Computed values

r2SCAN gives neutral Cu_i in fluorite uranium(IV) oxide (calculated in a cell of 24 atoms) a net μ_spin per cell of 15 Bohr magnetons and a highest spin magnetic moment among all atomic sites of 1.965 Bohr magnetons. PBEsol gives vanadium incorporated on the Al sublattice in rhombohedral AlBiO3 in R3c, No. 161 (25% V doping) a net μ_spin per cell of 2 Bohr magnetons and a highest spin magnetic moment among all atomic sites of 1.513 Bohr magnetons.